Computed values

| Crystal | Symmetry | System | Method | Remark | Defect formation energy [eV] |
|---|---|---|---|---|---|
| Mg6ZnGa | Amm2 | neutral missing magnesium atom (site 2 of 4), supercell size: 32 atoms, reference: pure elements | MS0 | doubtful: it includes the strain energy of another functional's geometry | 0.54 |
| SrNiCu2 | R3m | neutral missing nickel atom, supercell size: 32 atoms, reference: pure elements | DFT-PBEsol | - | 0.63 |
| MnPd7 | Fm-3m | neutral Mn vacancy, 32-atom cell, Pd-rich | PET-OMat-S (machine-learned potential) | not the ground state | 0.91 |
| K2NaInAs2 | C2/c | neutral sodium interstitial, supercell size: 24 atoms, reference: pure elements | DFT-HSE06 | doubtful: it includes the strain energy of another functional's geometry | 1.34 |
| Cd2HgZn3S6 | P3m1 | neutral lithium interstitial, supercell size: 36 atoms, reference: pure elements | DFT-r2SCAN | doubtful | 0.02 |
| NbVW | Imma | neutral missing tungsten atom, supercell size: 36 atoms, reference: pure elements | DFT-PBEsol | - | 3.63 |
| Li2CrO2F | P-3m1 | neutral oxygen interstitial, supercell size: 24 atoms, reference: pure elements | WC | not the ground state; doubtful: it includes the strain energy of another functional's geometry | 2.38 |
| Ba2Pd4AuSb3 | P-4m2 | neutral missing antimony atom (5-fold site), supercell size: 30 atoms, reference: pure elements | DFT-HSE06 | doubtful: it includes the strain energy of another functional's geometry | 2.19 |
| Cu4In3Sn | Pmm2 | neutral In-on-Sn antisite, 32-atom cell, from the pure elements | SevenNet-0 (machine-learned potential) | - | -0.01 |
| Ag3Zn3Al | P6_3/m | neutral aluminum-on-zinc antisite, supercell size: 28 atoms, reference: pure elements | r²SCAN+SOC | doubtful: it includes the strain energy of another functional's geometry | 0.12 |
| MgCu3Zn9 | P-1 | neutral missing zinc atom (12-fold site), supercell size: 26 atoms, reference: pure elements | r²SCAN+D3(BJ) | - | 0.76 |
| Ti3Pt4Si4 | C2/m | neutral Pt vacancy, 33-atom cell, from the pure elements | DFT-PBEsol | - | 2.03 |
| TlYbS2 | R-3m | neutral missing sulfur atom, supercell size: 28 atoms, reference: pure elements | PET-OMat-S (machine-learned potential) | doubtful: it relaxed to a cell whose proportions differ from the given one's by over 8% | 3.72 |
| ZrTi2SiO8 | Cmmm | neutral O vacancy (next to 1 Si and 2 Ti), 48-atom cell, from the pure elements | DFT-r2SCAN | doubtful | 4.34 |
| Ti2VGe2 | P4/mbm | neutral titanium-on-germanium antisite, supercell size: 30 atoms, reference: pure elements | DFT-PBEsol | - | 2.89 |
| TaRu2Rh | P4/mmm | neutral missing tantalum atom, supercell size: 32 atoms, reference: pure elements | DFT-PBEsol | - | 5.06 |
| Rb2CuTaS4 | Fddd | neutral Ta-on-Cu antisite, 32-atom cell, from the pure elements | PET-OMat-S (machine-learned potential) | - | 1.31 |
| Cd3Zn3S4Se2 | P1 | neutral selenium interstitial, supercell size: 36 atoms, reference: pure elements | DFT-HSE06 | doubtful: it includes the strain energy of another functional's geometry | 1.91 |
| GaAl3PAs3 | P3m1 | neutral P-on-Ga antisite, 32-atom cell, from the pure elements | DFT-r2SCAN | - | 2.67 |
| Ca2YAgSe4 | P2/m | neutral silver-on-calcium antisite (site 1 of 2), supercell size: 32 atoms, reference: pure elements | AM05 | doubtful: it includes the strain energy of another functional's geometry | 4.61 |
| MgFe3C | Pm-3m | neutral Mg vacancy, 35-atom cell, from the pure elements | DFT-PBEsol | - | 2.71 |
| CaLa2In9 | P4/mmm | neutral missing lanthanum atom, supercell size: 24 atoms, reference: pure elements | DFT-r2SCAN | doubtful | 3.05 |
| KNiAu3C6N6 | P312 | neutral hydrogen interstitial, supercell size: 34 atoms, reference: pure elements | DFT-r2SCAN | - | 1.40 |
| Hf5In3 | Cmmm | neutral In vacancy (next to 8 Hf and 4 In), 32-atom cell, In-rich | DFT-r2SCAN | - | 2.13 |